Simulation summary

DFT-HSE06 predicts that Ni_Sn in tetragonal rutile SnO₂ (remark: a charge may not be stable; this method missed its lab check) has an upper limit of the stable charge-state range of 2 e.
a mean-field microkinetic model on r2SCAN+rVV10//rev-vdW-DF2 (worse than guessing on published processes) predicts that thermal ALD of RuAl on Al-terminated RuAl(100) from Ru(acac)2(CO)2, then Al(CH3CH(CH2)CH3)3 (doses: 10 Pa for 2 s then 100 Pa for 10 s, with 5 s purges, acac: acetylacetonate) (remark: this model missed its lab check; the model has no sink for the precursor's carbon, so any that stays limits growth; no growth of RuAl, with solid Al2O3 favoured; that may be false, as this functional puts deposition too far uphill; the co-reactant alone keeps depositing its own metal) has a net Al gain per ALD cycle at a substrate temperature of 100 °C of 0.00 atoms/nm², a net Ru gain per ALD cycle at a substrate temperature of 100 °C of 0.00 atoms/nm², a net Al gain per ALD cycle at a substrate temperature of 200 °C of 0.00 atoms/nm², a net Ru gain per ALD cycle at a substrate temperature of 200 °C of 0.00 atoms/nm², a net Al gain per ALD cycle at a substrate temperature of 300 °C of 0.00 atoms/nm² and a net Ru gain per ALD cycle at a substrate temperature of 300 °C of 0.00 atoms/nm².
LDA on r2SCAN+rVV10 geometries gives a freestanding ZnO thin film with (112̄0) orientation and 10 cation layers derived from the wurtzite structure (P63mc) (29 Å² surface cell with 1 O chemisorbed on each side of the slab in a peroxide configuration) (remark: not checked against measurements) a γ_surf (mean of both faces, relative to the crystal and free O2 at 0 K) of 1.6 J/m², a ΔE vs. bulk WZ (P63mc) + free O₂ at 0 K of 284.6 meV per cation, an E_ads per O bound as peroxide (vs. bare film + O₂, negative if favorable) of 0.632 eV and an absolute vacuum-level difference between the two surfaces of 0.00 eV.
LDA on r2SCAN+rVV10 geometries gives the Pt(001)/P4mm-PbTiO₃(001)/Pt(001) junction in short circuit (9 cation planes thick, ending in TiO2, fcc Pt strained to fit the film, abrupt single-domain model) (remark: not checked against measurements; the film is so thin that its interfaces distort its middle; a band edge is near the Fermi level in r2SCAN+rVV10, so carriers may spill into the film) a through-thickness electric field in the film (positive along P, negative against it) of -3.7 MV/cm.
DFT-r2SCAN gives an In atom (bonded to 6 O; 3.14 Å from the defect) at interstitial H (charge -1; as H on metal; nearest metals Zn at 1.7 Å, Zn at 1.7 Å, Zn at 2.4 Å, Zn at 3.1 Å and In at 3.1 Å) in amorphous In-Ga-Zn oxide (In:Ga:Zn = 1:3:2) (remark: not checked against measurements; a learned potential made the glass; usually not the lowest form at this charge; without the cell's charged background, about 0.2 eV higher per unit of positive charge; with the core hole its sign may differ) an initial-state ΔBE(In 1s) vs. the In mean in the defect-free film of 0.06 eV and an initial-state In 1s core-level binding energy shift relative to the same atom in the defect-free structure of 0.01 eV.
DFT-r2SCAN gives a Zn atom (with a share of the trapped electrons; neighbours O at 1.90, 1.93 and 2.05 Å; nearest metal In at 2.64 Å; 4.1 Å from the defect) at interstitial H (charge -1; as a hydroxyl; nearest metals Zn at 2.1 Å, In at 2.4 Å, Zn at 2.5 Å, Zn at 2.6 Å and Zn at 2.9 Å) in amorphous oxide with a metal composition of In:Ga:Zn = 5:1:6 (remark: not checked against measurements; a learned potential made the glass; the structure isn't a minimum in HSE06; it may ionize in a larger cell; metals trap two of the electrons, and in HSE06 such forms are almost never as stable as charge +1; includes a lasting rearrangement of the glass; without the cell's charged background, about 0.2 eV higher per unit of positive charge; with the core hole its sign may differ) an initial-state ΔBE(Zn 1s) vs. the Zn mean in the defect-free film of 0.44 eV and an initial-state Zn 1s core-level binding energy shift relative to the same atom in the defect-free structure of 0.52 eV.
HSE06 ΔSCF on r2SCAN+rVV10 geometries predicts that a Si atom (in C8H11O2Si; bonded to 2 O and C, and to O of the surface) of the adsorbed product of the step O-H* + SiPh(OMe)3 → O-SiPh(OMe)2* + MeOH on α-cristobalite SiO₂(101) surface with 4.9 single silanol groups per nm² (θ = 0.61 nm⁻²) (remark: its lab check passed, but had no case like this; the product may have lower forms) has an E_B(Si 2p3/2) (adsorbate-free surface E_vac = 0, calibrated to one experimental line) of 107.94 eV and a binding energy offset of the silicon 2p3/2 photoemission peak from the substrate's own peak of -0.75 eV.
r2SCAN+rVV10 on rev-vdW-DF2 geometries predicts that an ordered monolayer of the thiol C6H5F9S (R-SH → RS* + H*, R = 1H,1H,2H,2H-perfluorohexyl, H* on a surface anion) on (001) face of bare monoclinic WO₃ (molecular coverage 3.69 nm⁻², 2 per periodic cell) (remark: not checked against measurements; protons moved, so the layer isn't quite the equation's product) has a monolayer formation energy per molecule from the uncoated substrate and the vapor (negative values favorable) of -1.50 eV.